Computed values

GeS2 in non-crystalline form, reaction Ge-S + H2O → Ge-OH + H-S of one molecule with one Ge-S bond, prior to exposure to the molecule, single site chosen for low TS energy: bond length 2.15 Å, attacked Ge bound to 3 S, leaving S bound to 2 Ge at 105° to the bond by r²SCAN+rVV10 (remark: a learned potential made the glass) => q_Bader(attacked Ge) 1.31 e, Bader charge of the leaving sulfur -0.62 e
GeO2 in non-crystalline form, reaction Ge-O + H2 → Ge-H + H-O of one molecule with one Ge-O bond, in the product state after cleavage of one typical Ge–O bond (length 1.74 Å, Ge–O–Ge angle 126°, Ge center bound to 4 O, departing O to 2 Ge) by r²SCAN+rVV10 (remark: a learned potential made the glass; reducing the cations instead may be far more favourable) => q_Bader(attacked Ge) 2.23 e, Bader charge of the leaving oxygen -1.26 e, Bader charge q of the attacking H from the incoming molecule -0.31 e, QTAIM charge of the transferred H atom 0.66 e